Task: estimate the LDA result for Znᵢ⁰ in Zn₃Hg₂S₃Se₂ (space group R3m) (40-atom supercell, elemental reference states) (remark: doubtful: it includes the strain energy of another functional's geometry).
Answer: formation enthalpy 1.7 eV

Task: estimate the PBEsol result for Sc₂As (space group P4/nmm).
Answer: mean atomic volume 19 Å^3/atom

Q: What does HISS give for a (0001) film of Ir2In3 (about 11 Å thick, with Cd for the outermost In)?
A: The computed electronic band gap is 0.0 eV.

Q: What does HSE06 give for the (110) surface of MoRh2Al (space group P4/mmm) (6.0 Å film)?
A: The electronic density of states near the Fermi level (within about 0.2 eV) is 0.624 states/eV per atom.

Task: estimate the PBEsol result for Ge_Te in ZnTe (1-in-16 replacement) (remark: doubtful).
Answer: cell spin magnetic moment 0.207 μB and highest spin magnetic moment among all atomic sites 0.029 μB

Q: What does HSE06 give for Sn_Sb (next to 6 Zr) in BiZrHfSb (space group P-3m1) (1-in-8 replacement)?
A: The substitution energy is 0.6 eV.

Task: estimate the r2SCAN result for P substituting for As in Sc8As3SeS4 (space group R-3m) (1 in 6).
Answer: a-axis length 7.554 Å, c lattice constant 18.45 Å, doped-site bond distance d_avg, averaged over the 6 nearest neighbours 2.610 Å and change in average atomic volume -0.486 %

Task: estimate the r2SCAN+D3(BJ) result for Ca₂HFBr₂ (space group P-4m2).
Answer: polycrystalline shear modulus in the Voigt-Reuss-Hill approximation 21.70 GPa, aggregate Young's modulus Y (VRH) 52.53 GPa, elastic constant C11 96.69 GPa, elastic constant C12 18.24 GPa, elastic constant C13 21.29 GPa and elastic constant C33 22.99 GPa